| crystal | space group | system | functional | shortest interatomic distance to Ge at the core in charge state -1 [Å] | q_Löwdin(Ge) at the dislocation core, defect charge q = -1 [e] | separation between the most favourable binding site and the centre of the dislocation core in charge state -1 [Å] | ΔV/V (Voronoi) of its most favorable site in the clean core (q = -1) [%] |
|---|---|---|---|---|---|---|---|
| AsGa | F-43m, cubic | Ge_As substitutional defect at a 30° Shockley partial with As core, Burgers vector 1/6⟨112⟩, line along ⟨110⟩, glide plane (111), core structure: glide set, with its core atoms paired along the line, one defect per 16.0 Å of line | r²SCAN | 2.38 | -0.04 | 1.0 | 5.3 |